First-principles data

We ran r2SCAN on r2SCAN+rVV10 geometries on a surface Mo atom (bonded to 10 Mo, and to C of the adsorbate; level with the adsorbate-free surface's top heavy atom) beside intact adsorbed HCOOH on adsorbate-free Mo(110) (coverage 0.89 per nm²) and found that its Q_Bader of Mo (ground state) is 0.20 e and its Bader charge of Mo with the core hole (hole charge included) is -0.26 e.